Simulation summary

Q: What does transition-state theory on r2SCAN+rVV10 (no better than guessing on published processes) give for the initial uptake of trichloro(cyclopentadienyl)hafnium with no inhibitor on bare TiN(100) versus amorphous SiO2 with 4.1 OH per nm² (precursor at 10 Pa) (remark: this method missed its lab check on sticking probabilities; first steps on ideal surfaces, not a film's selectivity; one patch of a glass that a learned potential made; the slab has a lower form; this approach missed its lab check on selectivity; uptake on SiO2 may be too low; uptake on TiN(100) may be too high)?
A: The log10 of the uptake rate on TiN(100) over that on SiO2 at 150 °C is 1.2, the log10 of the uptake rate on TiN(100) over that on SiO2 at 250 °C is 2.2 and the log10 of the uptake rate on TiN(100) over that on SiO2 at 350 °C is 2.8.